* TaRb2F2Br4 (C2/m): PET-MAD-S 1.6 (machine-learned potential) formation energy per atom -2.19 eV per atom
* Y2Fe2CSi2 (C2/m): HSE06 formation energy per atom -0.37 eV per atom
* MnRb2F5 (P4/mmm): HSE06 (remark: not the ground state) formation energy per atom -2.89 eV per atom
* MoNbGe4 (C2/m): SCAN+rVV10 (remark: doubtful: it includes the strain energy of another functional's geometry) formation energy per atom -0.30 eV per atom